GGA-PBEsol run on Ni2Ga3 (P-3m1) finished: phonon-limited resistivity at 300 K along the best direction = 6.51 μΩ cm, ratio of the highest to the lowest resistivity by direction = 1.47, phonon-limited resistivity at 77 K by Ziman's formula = 1.01 μΩ cm, rise of the phonon-limited resistivity with temperature at 300 K = 0.368 % per K, Drude lifetime of the electrons at 300 K = 22.3 fs, plasma energy in PBEsol = 5.49 eV
GGA-PBEsol run on Ac2Ni2I (R-3m) finished: phonon-limited resistivity at 300 K along the best direction = 48.94 μΩ cm, ratio of the highest to the lowest resistivity by direction = 2.79, phonon-limited resistivity at 77 K by Ziman's formula = 12.56 μΩ cm, rise of the phonon-limited resistivity with temperature at 300 K = 0.35 % per K, Drude lifetime of the electrons at 300 K = 12.9 fs, plasma energy in PBEsol = 2.47 eV
GGA-PBEsol run on NiAs-type TiSb finished: phonon-limited resistivity at 300 K along the best direction = 25.16 μΩ cm, ratio of the highest to the lowest resistivity by direction = 3.80, phonon-limited resistivity at 77 K by Ziman's formula = 8.33 μΩ cm, rise of the phonon-limited resistivity with temperature at 300 K = 0.361 % per K, Drude lifetime of the electrons at 300 K = 12.5 fs, plasma energy in PBEsol = 2.81 eV
GGA-PBEsol run on RhZn2 (Cmcm) finished: phonon-limited resistivity at 300 K along the best direction = 3.92 μΩ cm, ratio of the highest to the lowest resistivity by direction = 3.19, phonon-limited resistivity at 77 K by Ziman's formula = 1.16 μΩ cm, rise of the phonon-limited resistivity with temperature at 300 K = 0.36 % per K, Drude lifetime of the electrons at 300 K = 27.1 fs, plasma energy in PBEsol = 5.09 eV
GGA-PBEsol run on YCuSn (P6_3mc) finished: phonon-limited resistivity at 300 K along the best direction = 16.97 μΩ cm, ratio of the highest to the lowest resistivity by direction = 2.97
GGA-PBEsol run on TaH (P3_121) finished: phonon-limited resistivity at 300 K along the best direction = 12.05 μΩ cm, ratio of the highest to the lowest resistivity by direction = 1.03, phonon-limited resistivity at 77 K by Ziman's formula = 2.11 μΩ cm, rise of the phonon-limited resistivity with temperature at 300 K = 0.37 % per K, Drude lifetime of the electrons at 300 K = 12.0 fs, plasma energy in PBEsol = 5.76 eV
GGA-PBEsol run on LuSnGe (Cmcm) finished: phonon-limited resistivity at 300 K along the best direction = 10.69 μΩ cm, ratio of the highest to the lowest resistivity by direction = 2.52, phonon-limited resistivity at 77 K by Ziman's formula = 2.89 μΩ cm, rise of the phonon-limited resistivity with temperature at 300 K = 0.35 % per K, Drude lifetime of the electrons at 300 K = 10.1 fs, plasma energy in PBEsol = 5.60 eV
GGA-PBEsol run on KPt3Al2 (P6/mmm) finished: phonon-limited resistivity at 300 K along the best direction = 5.42 μΩ cm, ratio of the highest to the lowest resistivity by direction = 4.49, phonon-limited resistivity at 77 K by Ziman's formula = 2.17 μΩ cm, rise of the phonon-limited resistivity with temperature at 300 K = 0.35 % per K, Drude lifetime of the electrons at 300 K = 11.6 fs, plasma energy in PBEsol = 6.12 eV
GGA-PBEsol run on L10 PtZn (P4/mmm) finished: phonon-limited resistivity at 300 K along the best direction = 2.39 μΩ cm, ratio of the highest to the lowest resistivity by direction = 1.50, resistivity at 300 K of a square wire 8 nm wide = 12.3 μΩ cm
GGA-PBEsol run on YIrP (I41md) finished: phonon-limited resistivity at 300 K along the best direction = 59.38 μΩ cm, ratio of the highest to the lowest resistivity by direction = 1.85, resistivity at 300 K of a square wire 8 nm wide = 72.3 μΩ cm
r²SCAN run on NaGa2Al2 (I4/mmm) finished: phonon-limited resistivity at 300 K along the best direction = 6.65 μΩ cm, ratio of the highest to the lowest resistivity by direction = 4.06, phonon-limited resistivity at 77 K by Ziman's formula in r2SCAN = 1.15 μΩ cm, rise of the phonon-limited resistivity with temperature at 300 K in r2SCAN = 0.38 % per K, Drude lifetime of the electrons at 300 K in r2SCAN = 20.3 fs, plasma energy in r2SCAN = 5.21 eV
r²SCAN run on LaCl (P6_3/mmc) finished: phonon-limited resistivity at 300 K along the best direction = 13.30 μΩ cm, ratio of the highest to the lowest resistivity by direction = 27.31, phonon-limited resistivity at 77 K by Ziman's formula in r2SCAN = 3.58 μΩ cm, rise of the phonon-limited resistivity with temperature at 300 K in r2SCAN = 0.351 % per K, Drude lifetime of the electrons at 300 K in r2SCAN = 17.2 fs, plasma energy in r2SCAN = 3.81 eV
GGA-PBEsol run on rock-salt TaC finished: phonon-limited resistivity at 300 K along the best direction = 14.77 μΩ cm, ratio of the highest to the lowest resistivity by direction = 1.00, resistivity at 300 K of a square wire 8 nm wide = 19.5 μΩ cm
GGA-PBEsol run on LuY2Al (P4/mmm) finished: phonon-limited resistivity at 300 K along the best direction = 45.69 μΩ cm, ratio of the highest to the lowest resistivity by direction = 1.04, phonon-limited resistivity at 77 K by Ziman's formula = 8.79 μΩ cm, rise of the phonon-limited resistivity with temperature at 300 K = 0.35 % per K, Drude lifetime of the electrons at 300 K = 7.2 fs, plasma energy in PBEsol = 3.83 eV
GGA-PBEsol run on SrPt3P (P4mm) finished: phonon-limited resistivity at 300 K along the best direction = 22.16 μΩ cm, ratio of the highest to the lowest resistivity by direction = 2.00, phonon-limited resistivity at 77 K by Ziman's formula = 6.31 μΩ cm, rise of the phonon-limited resistivity with temperature at 300 K = 0.36 % per K, Drude lifetime of the electrons at 300 K = 6.7 fs, plasma energy in PBEsol = 4.70 eV
GGA-PBEsol run on PaS (Fm-3m) finished: phonon-limited resistivity at 300 K along the best direction = 11.01 μΩ cm, ratio of the highest to the lowest resistivity by direction = 1.00, phonon-limited resistivity at 77 K by Ziman's formula = 2.30 μΩ cm, rise of the phonon-limited resistivity with temperature at 300 K = 0.35 % per K, Drude lifetime of the electrons at 300 K = 17.8 fs, plasma energy in PBEsol = 5.00 eV
GGA-PBEsol run on B2 TbTl finished: phonon-limited resistivity at 300 K along the best direction = 35.02 μΩ cm, ratio of the highest to the lowest resistivity by direction = 1.00, phonon-limited resistivity at 77 K by Ziman's formula = 7.93 μΩ cm, rise of the phonon-limited resistivity with temperature at 300 K = 0.34 % per K, Drude lifetime of the electrons at 300 K = 8.6 fs, plasma energy in PBEsol = 4.02 eV
GGA-PBEsol run on L12 LaPd3 finished: phonon-limited resistivity at 300 K along the best direction = 7.44 μΩ cm, ratio of the highest to the lowest resistivity by direction = 1.00, phonon-limited resistivity at 77 K by Ziman's formula = 1.42 μΩ cm, rise of the phonon-limited resistivity with temperature at 300 K = 0.348 % per K, Drude lifetime of the electrons at 300 K = 31.4 fs, plasma energy in PBEsol = 4.58 eV
GGA-PBEsol run on SrNi2Si (P6_3/mmc) finished: phonon-limited resistivity at 300 K along the best direction = 8.43 μΩ cm, ratio of the highest to the lowest resistivity by direction = 14.65, phonon-limited resistivity at 77 K by Ziman's formula = 1.77 μΩ cm, rise of the phonon-limited resistivity with temperature at 300 K = 0.37 % per K, Drude lifetime of the electrons at 300 K = 13.3 fs, plasma energy in PBEsol = 5.49 eV
GGA-PBEsol run on Na2PdF (R-3m) finished: phonon-limited resistivity at 300 K along the best direction = 9.06 μΩ cm, ratio of the highest to the lowest resistivity by direction = 13.23, phonon-limited resistivity at 77 K by Ziman's formula = 2.81 μΩ cm, rise of the phonon-limited resistivity with temperature at 300 K = 0.35 % per K, Drude lifetime of the electrons at 300 K = 22.3 fs, plasma energy in PBEsol = 4.09 eV
GGA-PBEsol run on La2CF (P-3m1) finished: phonon-limited resistivity at 300 K along the best direction = 105.36 μΩ cm, ratio of the highest to the lowest resistivity by direction = 5.09, phonon-limited resistivity at 77 K by Ziman's formula = 20.09 μΩ cm, rise of the phonon-limited resistivity with temperature at 300 K = 0.382 % per K, Drude lifetime of the electrons at 300 K = 7.8 fs, plasma energy in PBEsol = 2.08 eV
GGA-PBEsol run on TiP-type HfAs finished: phonon-limited resistivity at 300 K along the best direction = 27.54 μΩ cm, ratio of the highest to the lowest resistivity by direction = 1.54, phonon-limited resistivity at 77 K by Ziman's formula = 5.44 μΩ cm, rise of the phonon-limited resistivity with temperature at 300 K = 0.36 % per K, Drude lifetime of the electrons at 300 K = 17.8 fs, plasma energy in PBEsol = 2.96 eV
GGA-PBEsol run on LiZr2GaAl4 (P4/mmm) finished: phonon-limited resistivity at 300 K along the best direction = 9.04 μΩ cm, ratio of the highest to the lowest resistivity by direction = 1.03, phonon-limited resistivity at 77 K by Ziman's formula = 0.94 μΩ cm, rise of the phonon-limited resistivity with temperature at 300 K = 0.396 % per K, Drude lifetime of the electrons at 300 K = 24.1 fs, plasma energy in PBEsol = 4.69 eV
GGA-PBEsol run on CaCu2Si2 (I4/mmm) finished: phonon-limited resistivity at 300 K along the best direction = 6.67 μΩ cm, ratio of the highest to the lowest resistivity by direction = 1.45, resistivity at 300 K of a square wire 8 nm wide = 16.7 μΩ cm